Within DFT (r2SCAN), the InSc5N6 (1 0 0) surface (C2/m, no. 12) (9.6 Å film) is found to have a valence band maximum below the vacuum level of 3.6 eV.

the ordered Cd0.5Zn0.5Se (11-20) surface (P3m1, no. 156) (8.4 Å film) was studied in DFT (LDA), where its valence band maximum below the vacuum level equals 5.9 eV.

Within DFT-PBEsol, the (001) surface of LaLuO3 (Pnma) (11.6 Å film) is found to have a valence band maximum below the vacuum level of 4.9 eV.

Within DFT-PBEsol, the baddeleyite-type titanium(IV) oxide (1 0 0) surface (9.4 Å film) is found to have a valence band maximum below the vacuum level of 7.6 eV. Measurements on TiO2 (anatase, I41/amd) find an ionisation energy of 7.3 eV (valence band maximum relative to vacuum).

the ordered Ge0.5Si0.5O2 (0 1 0) surface (Cmmm, no. 65) (12.2 Å film) was studied in DFT (LDA), where its valence band maximum below the vacuum level equals 8.1 eV.

the ordered HgSe0.5Te0.5 (1 1 0) surface (Pmc21, no. 26) (7.8 Å film) was studied in DFT (LDA), where its valence band maximum below the vacuum level equals 5.3 eV.

The (11-20) surface of LiNbS3 (R3c) (12.6 Å film) was studied in HSE06@PBE, where its valence band maximum below the vacuum level equals 6.6 eV.

the lanthanum yttriate (0 0 1) surface (C2/m, no. 12) (5.7 Å film) was studied in DFT (LDA), where its valence band maximum below the vacuum level equals 5.2 eV.

Within DFT-PBE, the GaAlO3 (11-20) surface (R3c, no. 161) (9.7 Å film) is found to have a valence band maximum below the vacuum level of 7.1 eV.

A two-dimensional structure of 2H-tungsten(IV) telluride (4 layers) was studied in DFT (LDA), where its valence band maximum below the vacuum level equals 4.8 eV.

The (100) surface of Hf2N2O (C2/m) (17.8 Å film) was studied in DFT-PBE, where its valence band maximum below the vacuum level equals 4.8 eV.

Within rSCAN, a two-dimensional structure of 4H-stannic sulfide (5 layers) (remark: doubtful) is found to have a valence band maximum below the vacuum level of 6.9 eV. Measurements on SnS2 (P-3m1) find an ionisation energy of 6.44 eV (single crystal, 300 K, slight surface contamination, possible band bending, XPS).

Within DFT-PBEsol, the RbCsSe (1 0 0) surface (P4/nmm, no. 129) (11.5 Å film) is found to have a valence band maximum below the vacuum level of 3.2 eV.

the ordered PbS0.5Se0.5 (1 0 0) surface (P4/nmm, no. 129) (8.6 Å film) was studied in DFT (r2SCAN), where its valence band maximum below the vacuum level equals 4.7 eV.

the rutile tin(IV) oxide (0 0 1) surface (P42/mnm, no. 136) (8.0 Å film) was studied in DFT-PBEsol, where its valence band maximum below the vacuum level equals 6.5 eV. In experiments on SnO2 (P42/mnm), the ionisation energy is 7.9 eV.

Within DFT-PBEsol, the GePb3C3Sn (11-20) surface (P3m1, no. 156) (7.9 Å film) is found to have a valence band maximum below the vacuum level of 4.8 eV.

A two-dimensional structure of silver(I) nitrite (Imm2, no. 44) (3 layers) was studied in DFT (LDA), where its valence band maximum below the vacuum level equals 6.5 eV.

Within HSEsol, the marcasite-type iron diphosphide (0 1 0) surface (Pnnm, no. 58) (16.9 Å film) (remark: doubtful) is found to have a valence band maximum below the vacuum level of 5.9 eV.

Within DFT (r2SCAN), a neutral Hf-on-Zr antisite in a sheet of HfZrSe4 (24-atom cell) is found to have a valence band maximum below the vacuum level of 6.0 eV.

The (11-20) surface of Zn2PI (P3m1) (6.0 Å film) was studied in PBE0@PBE, where its valence band maximum below the vacuum level equals 6.5 eV.

Within PBE0@PBE, the monoclinic KO3Cl (0 1 0) surface (5.6 Å film) is found to have a valence band maximum below the vacuum level of 8.4 eV.

Within RPBE+D3, the Ga5PAs2Sb2 (1 0 0) surface (Imm2, no. 44) (8.3 Å film) is found to have a valence band maximum below the vacuum level of 4.8 eV.

Within revPBE+D3(BJ), a two-dimensional structure of mercury(II) sulfate (Pmn21, no. 31) (1 layer) is found to have a valence band maximum below the vacuum level of 7.2 eV.

A two-dimensional structure of BiSb3SeTe5 was studied in DFT (r2SCAN), where its valence band maximum below the vacuum level equals 5.1 eV.

the SnPbSe2 (1 0 0) surface (P4/nmm, no. 129) (8.7 Å film) was studied in DFT-PBEsol, where its valence band maximum below the vacuum level equals 4.5 eV.

Within hybrid DFT (HSE06), a (010) film of SrCl2 (about 13 Å thick, with F for the outermost Cl) is found to have a valence band maximum below the vacuum level of 7.5 eV.

Within DFT-PBE, the lanthanum aluminium oxide (1 0 0) surface (I4/mcm, no. 140) (5.4 Å film) is found to have a valence band maximum below the vacuum level of 5.6 eV.

A neutral Ti vacancy in a sheet of TiGaCl6 (32-atom cell) was studied in DFT (r2SCAN), where its valence band maximum below the vacuum level equals 8.0 eV.

Within optB88-vdW, the Ca3BN3 (1 1 0) surface (P4/mmm, no. 123) (12.6 Å film) is found to have a valence band maximum below the vacuum level of 2.6 eV.

The (110) surface of CaCl2 (Fm-3m) (9.4 Å film) was studied in DFT-PBE, where its valence band maximum below the vacuum level equals 6.3 eV.

Within r²SCAN+D3(BJ), a two-dimensional structure of Sb2SeTe2 (R3m, no. 160) (2 layers) (remark: doubtful) is found to have a valence band maximum below the vacuum level of 4.6 eV.

the Al2MgN2 (11-20) surface (R-3m, no. 166) (4.5 Å film) was studied in DFT-PBE, where its valence band maximum below the vacuum level equals 3.8 eV.